Simulation summary

An O atom (neighbours Ga at 1.93 Å (which has 5 O), In at 2.08 Å (4 O), In at 2.24 Å (6 O), In at 2.30 Å (5 O); 2.91 Å from the defect) at an O vacancy (charge +1; the missing O was bonded to 3 In; nearest metals In at 2.1 Å, In at 2.3 Å, In at 2.4 Å, In at 2.8 Å and Ga at 3.7 Å) in a-InGaO (In:Ga = 3:1) was studied in LAK on r2SCAN geometries (remark: not checked against measurements; a learned potential made the glass; it may ionize in a larger cell; this form is never the stable one in HSE06), where its ¹⁷O a_iso equals -68.2 MHz, its ¹⁷O hyperfine coupling Axx (smallest-magnitude principal value) equals -56.9 MHz, its intermediate-magnitude ¹⁷O A-tensor principal component equals -57.2 MHz and its principal value of A(¹⁷O) with the largest magnitude equals -90.6 MHz.
An O atom (neighbours Ga at 1.82 Å (which has 3 O), Ga at 1.86 Å (4 O), Zn at 2.00 Å (4 O); 2.88 Å from the defect) at an O vacancy holding one H (charge 0; as H on metal; the missing O was bonded to 1 Ga and 2 Zn; nearest metals Zn at 1.5 Å, Zn at 2.1 Å, Ga at 2.7 Å, Ga at 3.0 Å and Ga at 3.4 Å) in a-GaZnO (Ga:Zn = 1:1) was studied in HSE06 on r2SCAN geometries (remark: not checked against measurements; a learned potential made the glass; this form is never the stable one in HSE06), where its ¹⁷O a_iso equals -47.8 MHz, its ¹⁷O hyperfine coupling Axx (smallest-magnitude principal value) equals -32.0 MHz, its intermediate-magnitude ¹⁷O A-tensor principal component equals -32.1 MHz and its principal value of A(¹⁷O) with the largest magnitude equals -79.2 MHz.
An O atom (neighbours Ga at 1.84 Å (which has 4 O), Zn at 1.94 Å (4 O), In at 2.06 Å (3 O); 2.83 Å from the defect) at an O vacancy holding one H (charge 0; as H on metal; the missing O was bonded to 2 In and 2 Zn; nearest metals Zn at 1.9 Å, In at 2.0 Å, In at 2.5 Å, Zn at 2.8 Å and In at 3.5 Å) in amorphous InGaZnO4 (cooled at 270 K/ps) was studied in HSE06 on r2SCAN geometries (remark: not checked against measurements; a learned potential made the glass; this form is never the stable one in HSE06), where its ¹⁷O a_iso equals -51.1 MHz, its ¹⁷O hyperfine coupling Axx (smallest-magnitude principal value) equals -37.3 MHz, its intermediate-magnitude ¹⁷O A-tensor principal component equals -38.1 MHz and its principal value of A(¹⁷O) with the largest magnitude equals -77.8 MHz.
Within LAK on r2SCAN geometries, an O atom (neighbours Ga at 1.96 Å (which has 5 O), In at 2.18 Å (6 O), Zn at 2.29 Å (5 O); H at 0.990 Å; 0.99 Å from the defect) at an O vacancy holding two H (charge +1; as one H on metal and a hydroxyl; the missing O was bonded to 2 Ga and 2 Zn; nearest metals Zn at 1.7 Å, Ga at 1.9 Å, Ga at 2.3 Å, Zn at 2.5 Å and Ga at 3.4 Å) in In-Ga-Zn oxide (amorphous, 1:3:2 metal atomic ratio) (remark: not checked against measurements; a learned potential made the glass; it may ionize in a larger cell; this form is never the stable one in HSE06) is found to have a ¹⁷O a_iso of -65.5 MHz, a ¹⁷O hyperfine coupling Axx (smallest-magnitude principal value) of -51.5 MHz, an intermediate-magnitude ¹⁷O A-tensor principal component of -52.0 MHz and a principal value of A(¹⁷O) with the largest magnitude of -93.1 MHz.
Within HSE06 on r2SCAN geometries, an O atom (neighbours Ga at 1.83 Å (which has 4 O), Ga at 1.87 Å (4 O), Ga at 2.02 Å (6 O); 2.6 Å from the defect) at interstitial H (charge 0; as unbonded H; nearest metals Ga at 2.6 Å, Ga at 2.9 Å, Ga at 2.9 Å, Ga at 2.9 Å and Ga at 3.0 Å) in a-Ga2O3 (remark: a learned potential made the glass; the structure isn't a minimum in HSE06; this form is never the stable one in HSE06) is found to have a ¹⁷O a_iso of -10.7 MHz, a ¹⁷O hyperfine coupling Axx (smallest-magnitude principal value) of -4.8 MHz, an intermediate-magnitude ¹⁷O A-tensor principal component of -5.0 MHz and a principal value of A(¹⁷O) with the largest magnitude of -22.3 MHz.
An O atom (neighbours Ga at 1.84 Å (which has 4 O), Zn at 1.86 Å (3 O), In at 2.14 Å (5 O); 2.74 Å from the defect) at an O vacancy (charge +1; the missing O was bonded to 1 In and 3 Zn; nearest metals Zn at 1.7 Å, Zn at 1.7 Å, Zn at 1.9 Å, In at 2.4 Å and Ga at 3.6 Å) in In-Ga-Zn oxide (amorphous, 1:1:4 metal atomic ratio) was studied in r²SCAN (remark: not checked against measurements; a learned potential made the glass; this form is never the stable one in HSE06), where its ¹⁷O a_iso equals -28.9 MHz, its ¹⁷O hyperfine coupling Axx (smallest-magnitude principal value) equals -19.1 MHz, its intermediate-magnitude ¹⁷O A-tensor principal component equals -19.4 MHz and its principal value of A(¹⁷O) with the largest magnitude equals -48.3 MHz.
Within LAK on r2SCAN geometries, an O atom (neighbours Zn at 2.10 Å (which has 4 O), In at 2.13 Å (6 O), In at 2.17 Å (4 O), In at 2.18 Å (6 O); 3.39 Å from the defect) at an O vacancy (charge +1; the missing O was bonded to 1 In and 2 Zn; nearest metals Zn at 1.8 Å, In at 1.8 Å, Zn at 1.9 Å, Ga at 3.5 Å and Ga at 3.7 Å) in In-Ga-Zn oxide (amorphous, 1:2:1 metal atomic ratio) (remark: not checked against measurements; a learned potential made the glass; this form is never the stable one in HSE06) is found to have a ¹⁷O a_iso of -67.8 MHz, a ¹⁷O hyperfine coupling Axx (smallest-magnitude principal value) of -57.2 MHz, an intermediate-magnitude ¹⁷O A-tensor principal component of -57.5 MHz and a principal value of A(¹⁷O) with the largest magnitude of -88.6 MHz.
An O atom (neighbours Zn at 2.05 Å (which has 4 O), In at 2.09 Å (5 O), In at 2.19 Å (4 O); 2.15 Å from the defect) at an O vacancy (charge +1; the missing O was bonded to 4 In; nearest metals In at 1.7 Å, In at 2.2 Å, In at 2.3 Å, In at 2.4 Å and Zn at 3.7 Å) in In-Ga-Zn oxide (amorphous, 5:1:6 metal atomic ratio) was studied in r²SCAN (remark: not checked against measurements; a learned potential made the glass; it may ionize in a larger cell; this form is never the stable one in HSE06), where its ¹⁷O a_iso equals -81.0 MHz, its ¹⁷O hyperfine coupling Axx (smallest-magnitude principal value) equals -71.0 MHz, its intermediate-magnitude ¹⁷O A-tensor principal component equals -71.0 MHz and its principal value of A(¹⁷O) with the largest magnitude equals -99.0 MHz.
Within HSE06 on r2SCAN geometries, an O atom (neighbours Ga at 1.85 Å (which has 4 O), Zn at 1.89 Å (3 O), Zn at 1.99 Å (4 O); 3.27 Å from the defect) at an O vacancy (charge +1; the missing O was bonded to 4 Zn; nearest metals Zn at 1.9 Å, Zn at 2.0 Å, Zn at 2.8 Å, Zn at 2.9 Å and Zn at 3.2 Å) in In-Ga-Zn oxide (amorphous, 1:3:6 metal atomic ratio) (remark: not checked against measurements; a learned potential made the glass; this form is never the stable one in HSE06) is found to have a ¹⁷O a_iso of -34.7 MHz, a ¹⁷O hyperfine coupling Axx (smallest-magnitude principal value) of -28.7 MHz, an intermediate-magnitude ¹⁷O A-tensor principal component of -29.1 MHz and a principal value of A(¹⁷O) with the largest magnitude of -46.3 MHz.
An O atom (neighbours In at 2.05 Å (which has 5 O), In at 2.20 Å (5 O), In at 2.23 Å (6 O); 2.36 Å from the defect) at an O vacancy (charge +1; the missing O was bonded to 3 In; nearest metals In at 1.9 Å, In at 2.0 Å, In at 2.1 Å, In at 3.5 Å and In at 3.8 Å) in a-InZnO (In:Zn = 5:1) was studied in r²SCAN (remark: not checked against measurements; a learned potential made the glass; it may ionize in a larger cell; this form is never the stable one in HSE06), where its ¹⁷O a_iso equals -55.4 MHz, its ¹⁷O hyperfine coupling Axx (smallest-magnitude principal value) equals -48.8 MHz, its intermediate-magnitude ¹⁷O A-tensor principal component equals -49.0 MHz and its principal value of A(¹⁷O) with the largest magnitude equals -68.5 MHz.
An O atom (neighbours In at 2.05 Å (which has 6 O), In at 2.05 Å (4 O), In at 2.14 Å (7 O), Ga at 2.25 Å (5 O); 3.05 Å from the defect) at an O vacancy (charge +1; the missing O was bonded to 3 In; nearest metals In at 2.0 Å, In at 2.0 Å, In at 2.4 Å, Ga at 3.2 Å and In at 3.5 Å) in a-InGaO (In:Ga = 1:1) was studied in LAK on r2SCAN geometries (remark: not checked against measurements; a learned potential made the glass; this form is never the stable one in HSE06), where its ¹⁷O a_iso equals -58.6 MHz, its ¹⁷O hyperfine coupling Axx (smallest-magnitude principal value) equals -48.8 MHz, its intermediate-magnitude ¹⁷O A-tensor principal component equals -49.0 MHz and its principal value of A(¹⁷O) with the largest magnitude equals -78.1 MHz.
Within r²SCAN, an O atom (neighbours Ga at 1.85 Å (which has 3 O), Ga at 1.86 Å (4 O), Ga at 1.97 Å (5 O); 2.99 Å from the defect) at an O vacancy (charge +1; the missing O was bonded to 4 Ga; nearest metals Ga at 1.9 Å, Ga at 2.2 Å, Ga at 2.3 Å, Ga at 2.4 Å and Ga at 3.5 Å) in a-InGaO (In:Ga = 1:5) (remark: not checked against measurements; a learned potential made the glass; it may ionize in a larger cell; this form is never the stable one in HSE06) is found to have a ¹⁷O a_iso of -65.6 MHz, a ¹⁷O hyperfine coupling Axx (smallest-magnitude principal value) of -58.6 MHz, an intermediate-magnitude ¹⁷O A-tensor principal component of -58.9 MHz and a principal value of A(¹⁷O) with the largest magnitude of -79.4 MHz.
Within r²SCAN, an O atom (neighbours Zn at 1.98 Å (which has 4 O), Zn at 1.98 Å (5 O), Ga at 2.13 Å (5 O), In at 2.24 Å (5 O); 3.35 Å from the defect) at an O vacancy (charge +1; the missing O was bonded to 1 In, 1 Ga and 1 Zn; nearest metals Ga at 1.7 Å, In at 2.0 Å, Zn at 2.5 Å, Ga at 3.2 Å and Ga at 3.5 Å) in In-Ga-Zn oxide (amorphous, 1:4:1 metal atomic ratio) (remark: not checked against measurements; a learned potential made the glass; this form is never the stable one in HSE06) is found to have a ¹⁷O a_iso of -44.0 MHz, a ¹⁷O hyperfine coupling Axx (smallest-magnitude principal value) of -31.4 MHz, an intermediate-magnitude ¹⁷O A-tensor principal component of -31.4 MHz and a principal value of A(¹⁷O) with the largest magnitude of -69.2 MHz.
An O atom (neighbours Ga at 1.87 Å (which has 3 O), Zn at 2.01 Å (4 O), In at 2.22 Å (5 O), Ga at 2.23 Å (5 O); 2.87 Å from the defect) at an O vacancy (charge +1; the missing O was bonded to 2 Ga and 1 Zn; nearest metals Ga at 1.7 Å, Zn at 2.0 Å, Ga at 2.3 Å, Zn at 3.0 Å and In at 3.1 Å) in In-Ga-Zn oxide (amorphous, 2:1:2 metal atomic ratio) was studied in r²SCAN (remark: not checked against measurements; a learned potential made the glass; it may ionize in a larger cell; this form is never the stable one in HSE06), where its ¹⁷O a_iso equals -75.9 MHz, its ¹⁷O hyperfine coupling Axx (smallest-magnitude principal value) equals -67.2 MHz, its intermediate-magnitude ¹⁷O A-tensor principal component equals -67.5 MHz and its principal value of A(¹⁷O) with the largest magnitude equals -93.1 MHz.
An O atom (neighbours Ga at 1.85 Å (which has 3 O), Ga at 1.86 Å (4 O), Zn at 1.90 Å (4 O); 2.89 Å from the defect) at an O vacancy (charge +1; the missing O was bonded to 2 Ga and 1 Zn; nearest metals Ga at 1.6 Å, Zn at 2.0 Å, Ga at 2.5 Å, Zn at 2.9 Å and Ga at 3.1 Å) in a-GaZnO (Ga:Zn = 2:1) was studied in LAK on r2SCAN geometries (remark: not checked against measurements; a learned potential made the glass; this form is never the stable one in HSE06), where its ¹⁷O a_iso equals -44.5 MHz, its ¹⁷O hyperfine coupling Axx (smallest-magnitude principal value) equals -35.6 MHz, its intermediate-magnitude ¹⁷O A-tensor principal component equals -35.7 MHz and its principal value of A(¹⁷O) with the largest magnitude equals -62.3 MHz.
An O atom (neighbours Ga at 1.84 Å (which has 3 O), Ga at 1.93 Å (5 O), Zn at 2.10 Å (4 O), Zn at 2.17 Å (4 O); 2.33 Å from the defect) at an O vacancy (charge +1; the missing O was bonded to 1 Ga and 3 Zn; nearest metals Ga at 1.7 Å, Zn at 1.9 Å, Zn at 2.5 Å, Zn at 2.7 Å and Ga at 3.2 Å) in a-GaZnO (Ga:Zn = 1:5) was studied in r²SCAN (remark: not checked against measurements; a learned potential made the glass; this form is never the stable one in HSE06), where its ¹⁷O a_iso equals -58.2 MHz, its ¹⁷O hyperfine coupling Axx (smallest-magnitude principal value) equals -44.8 MHz, its intermediate-magnitude ¹⁷O A-tensor principal component equals -45.1 MHz and its principal value of A(¹⁷O) with the largest magnitude equals -84.8 MHz.
An O atom (neighbours Zn at 1.95 Å (which has 4 O), Zn at 1.97 Å (5 O), Zn at 1.98 Å (4 O); H at 2.20 Å; 2.2 Å from the defect) with the most spin in its sphere at interstitial H (charge 0; as H on metal; nearest metals Zn at 1.6 Å, Zn at 1.7 Å, Ga at 2.6 Å, Zn at 2.7 Å and Zn at 2.9 Å) in a-GaZnO (Ga:Zn = 1:2) was studied in HSE06 on r2SCAN geometries (remark: a learned potential made the glass; the structure isn't a minimum in HSE06; this form is never the stable one in HSE06), where its ¹⁷O a_iso equals -49.0 MHz, its ¹⁷O hyperfine coupling Axx (smallest-magnitude principal value) equals 1.0 MHz, its intermediate-magnitude ¹⁷O A-tensor principal component equals 2.0 MHz and its principal value of A(¹⁷O) with the largest magnitude equals -150 MHz.
An O atom (neighbours In at 2.04 Å (which has 4 O), In at 2.20 Å (5 O), In at 2.36 Å (5 O), In at 2.47 Å (6 O); 2.14 Å from the defect) at an O vacancy (charge +1; the missing O was bonded to 2 In and 1 Ga; nearest metals In at 1.7 Å, Ga at 2.0 Å, In at 2.3 Å, In at 3.0 Å and In at 3.4 Å) in In-Ga-Zn oxide (amorphous, 3:1:1 metal atomic ratio) was studied in r²SCAN (remark: not checked against measurements; a learned potential made the glass; it may ionize in a larger cell; this form is never the stable one in HSE06), where its ¹⁷O a_iso equals -65.2 MHz, its ¹⁷O hyperfine coupling Axx (smallest-magnitude principal value) equals -56.7 MHz, its intermediate-magnitude ¹⁷O A-tensor principal component equals -57.0 MHz and its principal value of A(¹⁷O) with the largest magnitude equals -81.9 MHz.